DFT results

At the r2SCAN meta-GGA level, a W substitutional on Al (WAl) in monoclinic ordered Sc$_{0.125}$Al$_{0.875}$N [#8] (an ordered alloy, on the 2a site with 4 N neighbours at a mean 1.91 Å) shows a closest tungsten–nitrogen distance, charge state +2 of 1.92 angstrom, a Δr(W) from the lattice site, q = +2 of 0.18 angstrom, a closest tungsten–nitrogen distance, charge state +1 of 1.96 angstrom, a Δr(W) from the lattice site, q = +1 of 0.29 angstrom, a closest tungsten–nitrogen distance, charge state -1 of 1.94 angstrom and a Δr(W) from the lattice site, q = -1 of 0.36 angstrom.
According to r2SCAN meta-GGA, the W interstitial (W$_{\mathrm{i}}$) in monoclinic ordered Ga$_{0.125}$Al$_{0.875}$N [#8] (an ordered alloy) (remark: this charge state isn't settled) has a closest tungsten–nitrogen distance, charge state +3 of 2.11 angstrom and a closest tungsten–nitrogen distance, charge state +2 of 2.08 angstrom.
According to DD-RSH-CAM, W on Ta's site in Ta3N5 [Cmcm] (on the 8f site with 6 N neighbours at a mean 2.09 Å) has a closest tungsten–nitrogen distance, charge state +1 of 1.82 angstrom, a Δr(W) from the lattice site, q = +1 of 0.09 angstrom, a closest tungsten–nitrogen distance, charge state 0 of 1.84 angstrom and a Δr(W) from the lattice site, q = 0 of 0.06 angstrom.
According to r2SCAN+rVV10, interstitial W in h-BN [P63/mmc] has a closest tungsten–nitrogen distance, charge state +3 of 2.26 angstrom, a closest tungsten–nitrogen distance, charge state +2 of 2.26 angstrom, a closest tungsten–nitrogen distance, charge state +1 of 2.29 angstrom and a closest tungsten–boron distance, charge state 0 of 2.31 angstrom.
According to DD-RSH-CAM, a W substitutional on Y (WY) in monoclinic YAl$_3$N$_4$ [#8] (an ordered alloy) has a closest tungsten–nitrogen distance, charge state 0 of 1.94 angstrom and a Δr(W) from the lattice site, q = 0 of 0.24 angstrom.
At the DD-RSH-CAM level, the W interstitial (W$_{\mathrm{i}}$) in wurtzite AlN (remark: the guest may have taken a host atom's site) shows a closest tungsten–nitrogen distance, charge state +5 of 1.81 angstrom and a closest tungsten–nitrogen distance, charge state +4 of 1.92 angstrom.
According to r2SCAN meta-GGA, a W substitutional on Ga (WGa) in wurtzite GaN [#186] has a closest tungsten–nitrogen distance, charge state +3 of 1.88 angstrom, a Δr(W) from the lattice site, q = +3 of 0.04 angstrom, a closest tungsten–nitrogen distance, charge state +2 of 1.93 angstrom, a Δr(W) from the lattice site, q = +2 of 0.07 angstrom, a closest tungsten–nitrogen distance, charge state +1 of 1.99 angstrom and a Δr(W) from the lattice site, q = +1 of 0.10 angstrom.
At the HSE06 hybrid DFT level, interstitial W in InAl7N8 [Cm] (an ordered alloy) shows a closest tungsten–nitrogen distance, charge state 0 of 1.86 angstrom.